DFT results

- cubic MnRhPdSn (F-43m, No. 216), at 15 GPa: PBEsol lattice constant a 6.122 Å, density 11.09 g/cm³, mean distance to the nearest neighbour 2.651 Å